Calculated properties

Calculations on C49-TiSi2 in contact with H-terminated diamond(111) with r2SCAN yield an interfacial energy of 0.58 J m-2. Calculations on ZrIr3 in contact with InAlP2(110) with r2SCAN yield an interfacial energy of -0.02 J m-2. Calculations on TaRu on O-terminated diamond(001) with r2SCAN yield an interfacial energy of -2.52 J m-2. Calculations on NbIr3 in contact with 3C-SiC(100) with r2SCAN yield an interfacial energy of 1.83 J m-2.